DFT results

La6Si2Bi (Immm) by r2SCAN meta-GGA → ⟨q_Bader⟩(La) 0.83 e, ⟨q_Bader⟩(Si) -1.58 e, ⟨q_Bader⟩(Bi) -1.80 e
C6H18I2N2 (P2_1/c, monoclinic) by r2SCAN+rVV10 → ⟨q_Bader⟩(C) 0.10 e, ⟨q_Bader⟩(H) 0.17 e, ⟨q_Bader⟩(N) -1.12 e, ⟨q_Bader⟩(I) -0.72 e
Br3 Cl3 K1 Ta1 (R3m, rhombohedral) by r2SCAN+rVV10 → ⟨q_Bader⟩(K) 0.89 e, ⟨q_Bader⟩(Ta) 2.48 e, ⟨q_Bader⟩(Br) -0.54 e, ⟨q_Bader⟩(Cl) -0.59 e
Au1 Fr1 Se3 U1 (Cmcm, orthorhombic) by r2SCAN+rVV10 → ⟨q_Bader⟩(Fr) 0.81 e, ⟨q_Bader⟩(Au) -0.17 e, ⟨q_Bader⟩(U) 1.95 e, ⟨q_Bader⟩(Se) -0.86 e
hcp Kr (P6_3/mmc, hexagonal) by r2SCAN+rVV10 → ⟨q_Bader⟩(Kr) 0.00 e
F2 Mn2 O1 (C2/c, monoclinic) by r2SCAN+U → ⟨q_Bader⟩(Mn) 1.56 e, ⟨q_Bader⟩(O) -1.41 e, ⟨q_Bader⟩(F) -0.86 e
In5 Ir1 Sc6 (Immm, orthorhombic) by r2SCAN meta-GGA → ⟨q_Bader⟩(Sc) 1.40 e, ⟨q_Bader⟩(Ir) -2.61 e, ⟨q_Bader⟩(In) -1.16 e
K1 Rb1 S1 Se2 V1 (C2/m, monoclinic) by r2SCAN+rVV10 → ⟨q_Bader⟩(Rb) 0.82 e, ⟨q_Bader⟩(K) 0.82 e, ⟨q_Bader⟩(V) 1.42 e, ⟨q_Bader⟩(Se) -1.02 e, ⟨q_Bader⟩(S) -1.03 e
O2 Sb1 Sr2 Te2 (C2/m, monoclinic) by r2SCAN+rVV10 → ⟨q_Bader⟩(Sr) 1.55 e, ⟨q_Bader⟩(Sb) 1.38 e, ⟨q_Bader⟩(O) -1.38 e, ⟨q_Bader⟩(Te) -0.86 e
Nb9 S3 Te2 (P2_1/m, monoclinic) by r2SCAN meta-GGA → ⟨q_Bader⟩(Nb) 0.59 e, ⟨q_Bader⟩(Te) -0.70 e, ⟨q_Bader⟩(S) -1.30 e
F4 Rb1 Rh1 (I4/mcm, tetragonal) by r2SCAN meta-GGA → ⟨q_Bader⟩(Rb) 0.92 e, ⟨q_Bader⟩(Rh) 1.70 e, ⟨q_Bader⟩(F) -0.66 e
Nb1 Ni1 Zn1 (P6_3/mmc, hexagonal) by r2SCAN meta-GGA → ⟨q_Bader⟩(Nb) 0.86 e, ⟨q_Bader⟩(Ni) -0.62 e, ⟨q_Bader⟩(Zn) -0.23 e
PtAgSb (F-43m) by r2SCAN meta-GGA → ⟨q_Bader⟩(Pt) -0.76 e, ⟨q_Bader⟩(Ag) 0.16 e, ⟨q_Bader⟩(Sb) 0.60 e
Ba1 La2 P1 (R3m, rhombohedral) by r2SCAN+rVV10 → ⟨q_Bader⟩(Ba) 0.15 e, ⟨q_Bader⟩(La) 0.92 e, ⟨q_Bader⟩(P) -1.98 e
Ga8 Mg2 Pd1 (P4/mmm, tetragonal) by r2SCAN meta-GGA → ⟨q_Bader⟩(Mg) 1.59 e, ⟨q_Bader⟩(Pd) -0.89 e, ⟨q_Bader⟩(Ga) -0.29 e
LaCu4Au (F-43m) by r2SCAN meta-GGA → ⟨q_Bader⟩(La) 1.44 e, ⟨q_Bader⟩(Cu) -0.16 e, ⟨q_Bader⟩(Au) -0.80 e
MgIrTlH6 (P312) by r2SCAN meta-GGA → ⟨q_Bader⟩(Mg) 1.68 e, ⟨q_Bader⟩(Ir) -0.03 e, ⟨q_Bader⟩(Tl) 0.67 e, ⟨q_Bader⟩(H) -0.39 e
Ni1 Sn2 Ti6 (P-62m, hexagonal) by r2SCAN meta-GGA → ⟨q_Bader⟩(Ti) 0.98 e, ⟨q_Bader⟩(Ni) -2.37 e, ⟨q_Bader⟩(Sn) -1.75 e
YSc4Ag5 (P4/mmm) by r2SCAN meta-GGA → ⟨q_Bader⟩(Y) 1.56 e, ⟨q_Bader⟩(Sc) 1.55 e, ⟨q_Bader⟩(Ag) -1.55 e
Ce1 Os1 Si3 (I4mm, tetragonal) by r2SCAN meta-GGA → ⟨q_Bader⟩(Ce) 1.55 e, ⟨q_Bader⟩(Os) -2.12 e, ⟨q_Bader⟩(Si) 0.19 e
Bi1 Cd1 Cl6 Cs1 (P312, trigonal) by r2SCAN+rVV10 → ⟨q_Bader⟩(Cs) 0.90 e, ⟨q_Bader⟩(Bi) 1.77 e, ⟨q_Bader⟩(Cd) 1.23 e, ⟨q_Bader⟩(Cl) -0.65 e
La3Cu2Ag (P4/mmm) by r2SCAN meta-GGA → ⟨q_Bader⟩(La) 1.24 e, ⟨q_Bader⟩(Cu) -1.26 e, ⟨q_Bader⟩(Ag) -1.21 e
BiRh3O6 (Cmmm) by r2SCAN meta-GGA → ⟨q_Bader⟩(Bi) 1.99 e, ⟨q_Bader⟩(Rh) 1.32 e, ⟨q_Bader⟩(O) -0.99 e
C20H8N2S4 (P2_1/c, monoclinic) by r2SCAN+rVV10 → ⟨q_Bader⟩(C) 0.03 e, ⟨q_Bader⟩(H) 0.10 e, ⟨q_Bader⟩(N) -1.27 e, ⟨q_Bader⟩(S) 0.30 e